Cs2GeF2Cl4 (I4/mmm), under 3 GPa | hybrid DFT (HSE06) | calculated smallest direct gap: 4.169 eV
ordered AlP0.2Sb0.8 (R3m) | DFT (r2SCAN) | mean electron effective mass: 0.18 electron masses
La4Si3GeO14 (Pm) | DFT (r2SCAN) | mean distance from the La site to its 7 nearest neighbours: 2.507 Å
HfNbCN (R3m) | GAM | volume: 11.5 Å³ per atom
WO3 (Pbcn), under 6 GPa | hybrid DFT (HSE06) | lowest optical phonon at the zone centre (negative if imaginary): -64.96 cm⁻¹
LaLuNb2O8 (Cm) | DFT (r2SCAN) | static dielectric constant: 52.8
YScAg4 (C2/m), +1.5% isotropic strain within the (010) plane | optB86b-vdW | density of states within about 0.2 eV of the Fermi level: 0.436 states/eV per atom
ScAuPtZn (F-43m) | hybrid DFT (HSE06) | calculated band gap: 0.00 eV
CuAgBi2O4 (C2/m) | OFR2 (remark: doubtful) | hole mass (harmonic mean over directions): 2.011 m_e
B5N4Sb (I-4) | DFT-PBEsol | static dielectric constant: 10.1
BaCaAu2Zn2 (P-3m1) | r2SCAN+SOC | density of states within about 0.2 eV of the Fermi level: 0.534 states/eV per atom
ordered ZnSe0.8Te0.2 (I-4m2), +2% isotropic strain within the (100) plane | hybrid DFT (HSE06) (remark: without LO-TO splitting) | highest zone-center phonon frequency: 230 cm⁻¹